First-principles data

Formula  Symmetry  System  Functional  Remark  Result
NbAlHf4C6  No. 5  -  r2SCAN meta-GGA  -  electronic density of states near the Fermi level (within about 0.4 eV) 0.144 states/eV per atom
Al6Cu2NiCo  No. 156  Au_Cu (next to 8 Al and 3 Co), sublattice concentration 1/6  r2SCAN+SOC  -  electronic density of states near the Fermi level (within about 0.4 eV) 0.221 states/eV per atom
ZnMn  No. 221  (110) surface plane, film thickness 8.5 Å  DFT (PBE)  not the ground state  electronic density of states near the Fermi level (within about 0.2 eV) 0.887 states/eV per atom; largest local spin magnetic moment μ_spin 3.315 μB
Pb2TeSe  No. 123  -  GFN1-xTB (tight binding)  -  ΔE_mix vs. Fm-3m PbSe and Fm-3m PbTe 54.50 meV/atom
Cd2Pb3Te5  No. 12  (100) surface plane, film thickness 12.8 Å  DFT (PBE)  -  E_vac − E_VBM 4.82 eV
AlIn2N3  No. 156  V_In× (site 2 of 2), 24-site supercell  DFT (PBE)  doubtful  calculated maximum gap around the Fermi energy 0.248 eV
FeNi  No. 166  (10-10) surface plane, film thickness 4.3 Å  DFT (PBEsol)  -  average nearest-neighbor distance 2.374 Å; slab thickness between the outermost nuclei 3.297 Å; smallest interatomic separation 2.329 Å
VNbTi2O8  No. 1  -  DFT-LDA  doubtful: the moment doesn't fit the electron count, so bands are partly filled on this k-mesh  calculated maximum gap around the Fermi energy 2.216 eV; calculated energy separation between the highest filled and lowest empty states 0.000 eV
ScTaO4  Cmmm  (100) surface, 6.7 Å film  DFT (PBEsol)  -  E_vac − E_CBM 5.65 eV
HfSeTe  No. 156  2D sheet, 5-layer slab  SCAN  doubtful  E_vac − E_F 4.95 eV
GaIn2Sb3  No. 156  Sn_Ga, sublattice concentration 1/4  DFT (PBEsol)  -  electronic density of states near the Fermi level (within about 0.4 eV) 0.132 states/eV per atom
NiFe5  No. 65  (100) surface plane, film thickness 8.1 Å  DFT (PBE)  -  average nearest-neighbor distance 2.437 Å; slab thickness between the outermost nuclei 6.027 Å; smallest interatomic separation 2.394 Å
Ta2C  -  thin (11-20)-oriented layer, ~8 Å thick  r2SCAN meta-GGA  -  electronic density of states near the Fermi level (within about 0.2 eV) 0.764 states/eV per atom
MoWSe4  No. 187  -  rev-vdW-DF2  -  unit-cell edge length a 3.302 Å; lattice parameter c 13.06 Å
Cd2PCl  P3m1  (11-20) surface, 4.3 Å film  DFT (PBEsol)  -  average nearest-neighbor distance 2.454 Å; slab thickness between the outermost nuclei 3.142 Å; smallest interatomic separation 2.414 Å
SnPbTe2  No. 166  (11-20) surface plane, film thickness 9.0 Å  DFT (PBE)  -  E_vac − E_VBM 4.53 eV